Within DFT-HSE06, the (0 1 0) surface of In₂Te₃ (diindium tritelluride) [Imm2, orthorhombic] (In termination above Te, from the bulk band edges) is found to have an E_vac − E_VBM of 5.45 eV.

Within DFT-r2SCAN, the (1 0 0) surface of Ti₃Mg₂O₈ [C2/m, monoclinic] (Mg termination above 4 O) is found to have a mean tensile surface stress (τ11 + τ22)/2 of -3.0 N/m.

Within DFT-r2SCAN, the neutral Co vacancy (Vac_Co) in Heusler GaVCo₂ (Co-rich) is found to have an unrelaxed defect formation energy of 1.69 eV and a change in net magnetic moment of -3 μB.

The (1 1 0) surface of WSi₂O₆ [C2/c, monoclinic] (O termination above WO) was studied in r2SCAN+U, where its occupied surface-state energy relative to the VBM equals 0.19 eV and its mean tensile surface stress (τ11 + τ22)/2 equals 2.4 N/m.